Calculated properties

## strained W–4Re (glide component −1%)
PBE in a virtual crystal results
unstable SFE: 2.13 J/m^2
C′: 166 GPa
τP: 1.50 GPa